Calculated properties

When Al₆As₅P [Cm, #8] is calculated with LDA, the AlAs–AlP mixing energy (F-43m endmembers as reference) is 2.338 meV atom⁻¹ and the hole eff. mass (directional harmonic avg.) is 0.256 m_e.